formula; space group; theory; remark; result; observed
strontium orthoplumbate (Sr2PbO4); I4/mmm, tetragonal; SevenNet-l3i5 (machine-learned potential); -; "shear modulus (VRH average) 46.02 GPa; E_Hill 119.1 GPa; C11 169.2 GPa; C12 38.24 GPa; C13 65.23 GPa; C33 198.4 GPa"; -
YMgPd6; P4/mmm, tetragonal; PBEsol; -; ρ(300 K) 16.8 micro-ohm cm; -
IrNiCuAl; F-43m; MACE-MPA-0 (machine-learned potential); -; lowest zone-centre optic mode frequency (negative when imaginary) 155.8 cm-1; -
TiNiGa; I4mm, tetragonal; MACE-MPA-0 (machine-learned potential); -; "shear modulus (VRH average) 51.96 GPa; E_Hill 138.6 GPa; C11 166.0 GPa; C12 118.5 GPa; C13 123.4 GPa; C33 194.9 GPa"; -
Sc2AlIn; Fm-3m, cubic; SevenNet-0 (machine-learned potential); -; "C11 58.74 GPa; C12 65.71 GPa; C44 19.44 GPa"; -
corundum-type vanadium(III) oxide; R-3c, rhombohedral; BLYP; -; "near-Fermi-level density of states (DOS, window half-width ≈ 0.4 eV) 0.765 states/eV per atom; spin polarisation of the electronic states near the Fermi level 72.91 %; maximum spin magnetic moment on a single atom 1.878 Bohr magnetons"; ordered moment 1.2 μB (for V)
NbNi2Si2; P4/mbm, tetragonal; PET-OMat-S (machine-learned potential); -; average volume per atom 12.7 Å³ per atom; -
ZnInAlSe3S; P1, triclinic; PET-OMAD-S (machine-learned potential); -; K0 37 GPa; -
Mn3MoS8; R-3m, rhombohedral; rVV10; doubtful; "near-Fermi-level density of states (DOS, window half-width ≈ 0.4 eV) 0.476 states/eV per atom; spin polarisation of the electronic states near the Fermi level -39.65 %; shear modulus (VRH average) 18.12 GPa; E_Hill 46.78 GPa; C11 104.3 GPa; C12 20.12 GPa"; -
Ta6C5; C2/m, monoclinic; PBEsol; -; "lowest zone-centre optic mode frequency (negative when imaginary) 124.2 cm-1; dimensionless electron–phonon coupling λel-ph 0.477; mean free path le of conduction electrons at 300 K 6.247 nm"; -
Ni2CuAl3; P-3m1; LDA; -; heat of formation -0.57 eV atom⁻¹; -
WMoPt2; P4/mmm, tetragonal; SOGGA; -; average volume per atom 14.9 Å³ per atom; -
PdGeS4; P-1, triclinic; PET-OMAD-S+D3(BJ) (machine-learned potential); -; ω_max(Γ) of the simulation cell 353.7 cm-1; -
BaZnLa2O5; Immm; r2SCAN; -; "crystallographic density Dx 6.592 g/cm^3; mean nearest-neighbor separation 2.319 Å; lattice parameter along the a axis 3.833 Å; unit-cell edge length b 6.080 Å; lattice parameter c 12.12 Å; mean distance d_avg of the 2 nearest atoms from the Zn site 1.916 Å"; -
Fe6ZnGe; P4/mmm; HSE06; doubtful: it relaxed to a cell whose proportions differ from the given one's by over 8%; computed bandgap 0.00 eV; -
BaYPt2; P4/mmm; r2SCAN; -; computed bandgap 0.00 eV; -